DFT results

Crystal; Symmetry; Theory; Result
C10H4N2S6; P-1; r2SCAN+rVV10; "effective electron mass at 2° to the c direction 3.7 m₀; effective mass of electrons at an angle of 6° to the normal of the (100) plane 31 m₀"
C13H12N4O2S2; P-1; r2SCAN+rVV10; "effective mass of electrons at an angle of 16° to the crystallographic b axis 15 m₀; effective mass of electrons at an angle of 18° to the normal of the (100) plane 21 m₀; effective electron mass at 11° to the ab-plane normal 32 m₀"
strontium zinc plutonium oxide (SrZnPuO5); C2/c; DFT-r2SCAN; "effective electron mass at 2° to the c direction 3.8 m₀; me* along b 8.8 m₀; effective mass of electrons at an angle of 2° to the normal of the (100) plane 20 m₀"
BaSb(PO4)2; P-3; DFT-r2SCAN; "effective mass of conduction electrons within the a–b plane 2.3 m₀; electron effective mass along the c axis 22 m₀"
rubidium neptunium sulfide (RbNpS2); P63/mmc; r2SCAN+rVV10; "effective mass of conduction electrons within the a–b plane 0.42 m₀; electron effective mass along the c axis 0.67 m₀"
sodium terbium scandium sulfide (Na4Tb3ScS8); R-3m; DFT-r2SCAN; "effective mass of conduction electrons within the a–b plane 0.65 m₀; electron effective mass along the c axis 1.2 m₀"
Cs4IO5; I4; r2SCAN+rVV10; "effective mass of conduction electrons within the a–b plane 1.1 m₀; electron effective mass along the c axis 1.4 m₀"
lithium lead protactinium sulfide (Li2Pb3PaS6); C2/m; DFT-r2SCAN; "[10−1]-direction electron mass 0.84 m₀; effective electron mass at 2° to the [101] direction 1.8 m₀; me* along b 2.1 m₀"
barium niobium oxide (BaNb2O6); Pbam; DFT-r2SCAN; "electron effective mass along the c axis 0.51 m₀; me* along b 2.9 m₀; electron effective mass me* along the a direction 4.5 m₀"
HfV(PO4)3; R3c; DFT-r2SCAN; "effective mass of conduction electrons within the a–b plane 5.3 m₀; electron effective mass along the c axis 4.6 m₀"
Sr4SbAsO; I4mm; r2SCAN+rVV10; "effective mass of conduction electrons within the a–b plane 0.21 m₀; electron effective mass along the c axis 0.94 m₀"
NiTeO2; P1; r2SCAN+U; "effective electron mass at 10° to the [1−10] direction 2.0 m₀; effective electron mass at 9° to the [111] direction 7.4 m₀; effective electron mass at 20° to the ab-plane normal 16 m₀"